Calculated properties

With DFT (PBEsol), we obtain for NiTaNb$_2$W$_4$ (space group C2/m, monoclinic) ((001)-plane biaxial strain: -3%, cell clamped out of plane) an electronic density of states near the Fermi level (within about 0.2 eV) of 0.736 states/eV per atom, an elastic strain energy of 55.14 meV atom⁻¹ and a direction-averaged in-plane stress σ$_{ip}$ (positive for tension) of -20.01 GPa. Calculations on Zn$_4$Sn$_3$SiP$_8$ (space group C2, monoclinic) ((001)-plane biaxial strain: +2.4%, cell clamped out of plane) with HSE06 hybrid DFT yield a theoretical energy gap of 1.70 eV. With r2SCAN meta-GGA, we obtain for NaInGeS$_4$ (space group I$\bar{4}$, tetragonal) a V/N of 26.6 Å³ per atom. Calculations on Al$_3$NbO$_7$ (space group Pnma, orthorhombic) with DFT (PBEsol) (remark: doubtful) yield an electron effective mass m* of 2.62 m₀. With HSE06 hybrid DFT, we obtain for tetragonal tungsten bronze K$_2$LaNb$_5$O$_{15}$ (space group P4/mbm, tetragonal) (-1.2% isotropic strain within the (001) plane) a theoretical E$_g$ (direct) of 3.694 eV and a m$_h$* (harmonic average over directions) of 2.075 m₀. Calculations on inverse spinel Mg$_2$TiO$_4$ (space group Imma, orthorhombic) (-1.5% isotropic strain within the (010) plane) with DFT (PBEsol) yield a longest center-to-vertex distance in the Mg coordination polyhedron of 2.079 Å and an ε$_{zz}$ (z normal to the (010) plane) of 0.935 %. With r2SCAN meta-GGA, we obtain for NaAgH$_2$S$_2$ (space group Pm, monoclinic) a formation energy of -0.47 eV atom⁻¹. With DFT-LDA, we obtain for C14H12F4I2N2 (space group P21/c) an electron effective mass m* of 1.80 m₀. Calculations on Mg2Ag3Cd3 (space group P-6m2) (+1.6% uniaxial strain along [1-100]) with PET-OMAD-S (machine-learned potential) yield a V/N of 18.5 Å³ per atom. With MS-B86bl, we obtain for Ag$_2$Co$_5$Cu (space group Cmmm, orthorhombic) a magnetic moment of 1.12 μB per atom. Calculations on ReSTe (space group F$\bar{4}$3m, cubic) (uniaxially strained by +3% along [110], zero transverse strain) with HSE06 hybrid DFT yield a theoretical E$_g$ (direct) of 0.938 eV. With optB86b-vdW, we obtain for Zr$_2$TiGe$_2$ (space group P4/mbm, tetragonal) an electronic density of states near the Fermi level (within about 0.2 eV) of 1.034 states/eV per atom. With PET-OMat-S (machine-learned potential), we obtain for Au$_4$Sn$_3$Sb (space group I4/mmm, tetragonal) an elastic stiffness constant C$_{11}$ of 109.1 GPa, an elastic stiffness constant C$_{12}$ of 26.07 GPa, an elastic stiffness constant C$_{13}$ of 26.30 GPa, an elastic stiffness constant C$_{33}$ of 109.7 GPa and an elastic stiffness constant C$_{44}$ of -5.56 GPa. With r2SCAN+D3(BJ), we obtain for TaNbI$_6$Br$_2$ (space group C2, monoclinic) an electron effective mass m* of 1.54 m₀. With AM05, we obtain for Pb4SnS3Se2 (space group I4/mmm) a formation energy of -0.47 eV atom⁻¹. Calculations on monoclinic RbK2Ag3C6 (space group C2/m) with r2SCAN meta-GGA yield an electron effective mass m* of 0.59 m₀.